Computed values

Formula  Space group  Case  Functional  Remark  Result
KTlCu2Br2Cl2  C2  -  DFT (PBEsol)  -  formation energy -0.9 eV/atom
ordered InAs0.4Sb0.6  R-3m  -  DFT (PBEsol)  -  bulk modulus K 61 GPa
Pd3O8  R-3  on the lattice of Ni3O8  PBEsol+SOC  -  electronic density of states near the Fermi level (within about 0.4 eV) 0.503 states/eV per atom
Ti2Te  P6_3/mmc  -  r2SCAN+SOC  -  electronic density of states near the Fermi level (within about 0.2 eV) 0.715 states/eV per atom
ordered Ge0.125Si0.875  Cmm2  -  revM06  -  calculated minimum direct band gap 2.002 eV
Zn3S2Te  I-4m2  -  DFT (PBEsol)  -  formation energy -0.6 eV/atom
Mn3Si  Pm-3m  -  HSE06 hybrid DFT  doubtful  bulk modulus K 72 GPa
CuAgZnSiSTe3  P1  +1.6% biaxial strain in the (001) plane, other dimensions held  DFT-LDA  doubtful: the gap is so narrow that the bands may be crossed or inverted  calculated minimum direct band gap 0.066 eV
ordered Ga0.2Al0.8N  R3m  -  DFT (PBEsol)  -  hole eff. mass (directional harmonic avg.) 0.682 m0; polycrystalline shear modulus in the Voigt-Reuss-Hill approximation 115.5 GPa; Hill-averaged Young's modulus 290.2 GPa; elastic constant C11 392.1 GPa; elastic constant C12 119.7 GPa
ordered Sn0.5Ge0.5As  I-42d  -  PET-OMat-S (machine-learned potential)  doubtful: it relaxed to a cell whose proportions differ from the given one's by over 8%  volume 26 Å³/atom
Ga4NSb2As  I-42m  -  r2SCAN meta-GGA  -  volumetric mass density 5.764 g/cc; average nearest-neighbor distance ⟨dNN⟩ 2.233 Å; cell length a 5.637 Å; cell length c 11.08 Å; average nearest-neighbor distance around Sb (CN = 4) 2.592 Å
Nb3Mo3RuRh  Pmm2  -  DFT (PBEsol)  -  bulk modulus K 253 GPa
YAsTe  P4/nmm  at 4.5 GPa  PET-OMat-S (machine-learned potential)  -  volume 24 Å³/atom
tetragonal Heusler Rh2FeSb  -  -  HSE06 hybrid DFT  -  calculated bandgap energy 0.0 eV
Sc2CrAuC  P4/mmm  at 4 GPa  mBEEF  doubtful: differences from other cells or methods may come from unequal k-meshes, smearings or other settings  maximum site-projected spin moment 2.779 Bohr magnetons
Ga5N2PAs2  R3m  -  r2SCAN meta-GGA  -  volumetric mass density 5.306 g/cc; average nearest-neighbor distance ⟨dNN⟩ 2.152 Å; cell length a 3.661 Å; cell length c 45.09 Å; first-shell ⟨d⟩ at the Ga site 2.233 Å